Calculated properties

Q: What does PET-OMAD-S (machine-learned potential) give for monoclinic ordered Mo$_{0.75}$W$_{0.25}$O$_{3}$ in Pm, monoclinic (remark: doubtful: the cell and its end members may not have kept one structure)?
A: The energy of mixing from WO3 and MoO3 in the Pbcm structure is 2.027 meV/atom.

Q: What does rVV10 give for rhombohedral ScGeSbTe$_{4}$ in R3m, rhombohedral (+3% equibiaxial strain in (0001), other strain components zero)?
A: The calculated band gap is 0.29 eV.

Task: estimate the LDA result for orthorhombic SnHfGe$_{2}$O$_{8}$ in Cmmm, orthorhombic.
Answer: calculated band gap 1.84 eV

Q: What does PBEsol give for cubic MgCaSi in F$\bar{4}$3m, cubic (remark: without LO-TO splitting)?
A: The highest zone-center phonon is 277 cm⁻¹.